First-principles data

Compound  Symmetry  System  measured  Theory  Remark  Result
WRuO4(010) slab  Cmmm, orthorhombic  film thickness 10.2 Å  -  DFT-PBE  -  density of states within about 0.2 eV of the Fermi level 0.430 states/eV per atom
Al13Os4  P-1, triclinic  neutral aluminum vacancy (site 2 of 7), 34-site supercell, μ_Os at the Os-rich limit  -  DFT-PBE  -  formation energy 0.21 eV
CoNi3Si4  -  (100) film, about 8 Å thick (on the ordered crystal's own axes), with Sn for the outermost Si  -  DFT-PBE  -  calculated band gap 0.00 eV
TiMoN  C2/c, monoclinic  sulfur incorporated on the nitrogen sublattice, on 1 of 10 sublattice sites  -  DFT-PBE  doubtful: it includes the strain energy of another functional's geometry  substitution energy 2.10 eV
KNO3  R3m  -  KNO3 (rhomb): formation enthalpy = -494.5 kJ/mol (298 K)  SevenNet-0 (machine-learned potential)  -  formation energy -1.06 eV/atom
Zr2IrAuSn2  R3m, rhombohedral  -  -  DFT-PBE  doubtful: it includes the strain energy of another functional's geometry  formation energy -0.72 eV/atom
NiTeSe(11-20) slab  P3m1, trigonal  film thickness 9.3 Å  -  WC  -  density of states within about 0.2 eV of the Fermi level 0.543 states/eV per atom
Li9Bi2Sb  Immm  (001) surface, 21.0 Å film  -  DFT-PBEsol  -  surface energy 0.60 J/m2